Simulation summary

spinel Si3N4, hole trapped by its own lattice distortion by r²SCAN (remark: no self-trapped carrier was found) => polaron self-trapping energy 0.00 eV
CaVAlO4 (space group Pnma), random alloy by r2SCAN+U => average V–O nearest-neighbor distance 2.03 Å, average Al–O nearest-neighbor distance 1.95 Å